* B3N2As (P3m1), at 6 GPa: WC density of states N(E) averaged over approximately E_F ± 0.2 eV 0.084 states/eV per atom
* Ga7Cu (Fm-3m, #225): PBEsol mean atomic volume 16 Å^3/atom